Computed values

Compound & Space group & Case & Method & Result & experimental value \\
\hline
GeSi3C4 & P3m1 & N_C center (site 1 of 4), 1/16 substitution & DFT (PBEsol) & lattice parameter a 3.122 angstrom; lattice parameter c 10.18 angstrom; ⟨d⟩ from the doped site to its 4 NNs 1.932 angstrom; lattice volume change on a per-atom basis -0.482 % & - \\
HfZrSe3Te & Pm & In_Zr center, 1/4 substitution & r2SCAN+D3(BJ) & lattice parameter a 6.436 angstrom; lattice parameter b 3.797 angstrom; lattice parameter c 6.633 angstrom; ⟨d⟩ from the doped site to its 6 NNs 2.796 angstrom; lattice volume change on a per-atom basis 0.266 % & - \\
TiNbGe2 & Cmmm & - & DFT (PBEsol) & lattice parameter a 3.598 angstrom; lattice parameter b 4.693 angstrom; lattice parameter c 7.596 angstrom; ρ 7.407 g/cm^3; avg. NN distance r_NN 2.598 angstrom; shortest interatomic distance 2.579 angstrom & - \\
Zr3TiC4 & Pm-3m & - & r2SCAN meta-GGA & lattice parameter a 4.635 angstrom & - \\
TaNbRu2 & P2/m & - & DFT (PBEsol) & lattice parameter a 4.528 angstrom; lattice parameter b 3.057 angstrom; lattice parameter c 8.967 angstrom; ρ 12.77 g/cm^3; avg. NN distance r_NN 2.614 angstrom; β angle of the conventional unit cell 94.37 ° & - \\
Hf4ZrTi2IrSi8 & Pm & - & r2SCAN meta-GGA & lattice parameter a 6.635 angstrom; lattice parameter b 3.779 angstrom; lattice parameter c 10.22 angstrom; β angle of the conventional unit cell 90.59 ° & - \\
Mg2AgSn2 & I41/amd & - & DFT (PBEsol) & lattice parameter a 4.692 angstrom; lattice parameter c 20.97 angstrom; ρ 5.668 g/cm^3; avg. NN distance r_NN 2.813 angstrom; shortest interatomic distance 2.787 angstrom & - \\
Ge2Si5 & Imma & C_Ge center, with 25% carbon & DFT (PBE) & lattice parameter a 3.812 angstrom; lattice parameter b 26.66 angstrom; lattice parameter c 5.378 angstrom; ⟨d⟩ from the doped site to its 4 NNs 2.094 angstrom; lattice volume change on a per-atom basis -8.315 % & - \\
GeSi5N8 & Pm & O_N center (site 6 of 8), 1/16 substitution & DFT (PBEsol) & lattice parameter a 7.691 angstrom; lattice parameter b 2.951 angstrom; lattice parameter c 7.742 angstrom; ⟨d⟩ from the doped site to its 3 NNs 1.810 angstrom; lattice volume change on a per-atom basis 1.127 % & - \\
CaMnFeAs2 & I-4m2 & - & DFT (PBEsol) & lattice parameter a 3.795 angstrom; ρ 5.990 g/cm^3; avg. NN distance r_NN 2.489 angstrom; shortest interatomic distance 2.340 angstrom & - \\
GeSi2C2Sn & Cm & - & DFT (PBE) & lattice parameter a 11.49 angstrom; lattice parameter b 3.483 angstrom; lattice parameter c 5.095 angstrom; ρ 4.859 g/cm^3; avg. NN distance r_NN 2.032 angstrom; β angle of the conventional unit cell 114.5 ° & - \\
Sr2OS & R-3m & - & DFT (PBE) & lattice parameter a 3.965 angstrom; lattice parameter c 19.72 angstrom; ρ 4.144 g/cm^3; avg. NN distance r_NN 2.764 angstrom; shortest interatomic distance 2.705 angstrom & - \\
SnGe2SeTe2 & P3m1 & - & r2SCAN meta-GGA & lattice parameter a 4.195 angstrom; lattice parameter c 10.99 angstrom & - \\
GeSi3C3Sn & P3m1 & In_Ge center, 1/4 substitution & DFT (PBEsol) & lattice parameter a 3.286 angstrom; lattice parameter c 11.95 angstrom; ⟨d⟩ from the doped site to its 3 NNs 2.733 angstrom; lattice volume change on a per-atom basis 0.343 % & - \\
PtNiGe2 & P21/m & - & DFT (PBEsol) & lattice parameter a 5.438 angstrom; lattice parameter b 3.606 angstrom; lattice parameter c 5.996 angstrom; ρ 11.27 g/cm^3; avg. NN distance r_NN 2.390 angstrom; β angle of the conventional unit cell 90.11 ° & - \\
GaInN2 & P3m1 & - & DFT (PBEsol) & lattice parameter a 3.354 angstrom; lattice parameter c 5.499 angstrom; ρ 6.589 g/cm^3; avg. NN distance r_NN 1.994 angstrom; average nearest-neighbor distance around In (CN = 4) 2.119 angstrom & - \\
Si3GeO8 & R-3 & Al_Si center, 1/6 substitution & DFT (PBEsol) & lattice parameter a 6.494 angstrom; lattice parameter c 7.743 angstrom; ⟨d⟩ from the doped site to its 6 NNs 1.917 angstrom; lattice volume change on a per-atom basis 1.658 % & - \\
TaNbAl6 & C2/m & - & DFT (PBE) & lattice parameter a 9.428 angstrom; lattice parameter b 3.856 angstrom; lattice parameter c 7.713 angstrom & - \\
K2MoO4 & Fd-3m & vanadium substitutional on Mo, with 25% vanadium & r2SCAN meta-GGA & lattice parameter a 9.905 angstrom; ⟨d⟩ from the doped site to its 4 NNs 1.721 angstrom; lattice volume change on a per-atom basis -0.758 % & - \\
HfWC & P3m1 & - & r2SCAN meta-GGA & lattice parameter a 3.111 angstrom; lattice parameter c 5.005 angstrom; ρ 14.82 g/cm^3; avg. NN distance r_NN 2.185 angstrom; shortest interatomic distance 2.155 angstrom & - \\
Sn2S3Se & - & nanosheet & DFT (PBEsol) & lattice parameter a 3.689 angstrom; lattice parameter b 12.75 angstrom; z_max − z_min of the atomic positions 3.281 angstrom & - \\
TiNbCo4 & F-43m & Ta_Nb center, 1/4 substitution & DFT (PBEsol) & lattice parameter a 6.592 angstrom; ⟨d⟩ from the doped site to its 16 NNs 2.762 angstrom; lattice volume change on a per-atom basis 0.116 % & - \\
Na2MgSe2 & Ibam & - & r2SCAN meta-GGA & lattice parameter a 7.001 angstrom; lattice parameter b 11.38 angstrom; lattice parameter c 6.321 angstrom & - \\
MoWS4 & P-6m2 & -0.5% biaxial strain in the (0001) plane & PBE+D3(BJ) & lattice parameter a 3.136 angstrom; lattice parameter c 12.14 angstrom & - \\
InGaO3 & P63/mmc & Cd_Ga center, 1/6 substitution & DFT (PBE) & lattice parameter a 3.407 angstrom; lattice parameter c 12.36 angstrom; ⟨d⟩ from the doped site to its 5 NNs 2.189 angstrom; lattice volume change on a per-atom basis 3.420 % & - \\
GaAl4P2Sb3 & Cm & Te_P center (site 1 of 2), 1/6 substitution & DFT (PBEsol) & lattice parameter a 7.310 angstrom; lattice parameter b 4.208 angstrom; lattice parameter c 17.14 angstrom; ⟨d⟩ from the doped site to its 4 NNs 2.768 angstrom; lattice volume change on a per-atom basis 2.744 % & - \\
Hg5STe4 & Imm2 & - & DFT (PBEsol) & lattice parameter a 4.531 angstrom; lattice parameter b 22.64 angstrom; lattice parameter c 6.353 angstrom; ρ 7.874 g/cm^3; avg. NN distance r_NN 2.707 angstrom; shortest interatomic distance 2.563 angstrom & - \\
In2TeSe & R3m & - & r2SCAN+D3(BJ) & lattice parameter a 4.174 angstrom; lattice parameter c 25.95 angstrom; ρ 5.551 g/cm^3; avg. NN distance r_NN 2.742 angstrom; average layer spacing d_avg 8.649 angstrom & - \\
alpha-Si3N4 & - & S_N center (site 4 of 4), 1/16 substitution & DFT (PBE) & lattice parameter a 7.891 angstrom; lattice parameter c 5.704 angstrom; ⟨d⟩ from the doped site to its 3 NNs 2.181 angstrom; lattice volume change on a per-atom basis 2.893 % & - \\
RhCo & P-6m2 & - & DFT (PBEsol) & lattice parameter a 2.618 angstrom; lattice parameter c 4.135 angstrom; ρ 10.95 g/cm^3; avg. NN distance r_NN 2.561 angstrom; shortest interatomic distance 2.561 angstrom & - \\
LaYAl2O6 & R32 & Pb substituting for Al, 1 in 8 & DFT (PBEsol) & lattice parameter a 5.404 angstrom; lattice parameter c 13.20 angstrom; ⟨d⟩ from the doped site to its 6 NNs 2.220 angstrom; lattice volume change on a per-atom basis 5.722 % & - \\
hcp Al & - & - & DFT (PBEsol) & lattice parameter a 2.844 angstrom; lattice parameter c 4.675 angstrom; ρ 2.737 g/cm^3; avg. NN distance r_NN 2.844 angstrom; shortest interatomic distance 2.844 angstrom & Al (cubic, Fm-3m): density 2.7 g/cm³ (293 K) \\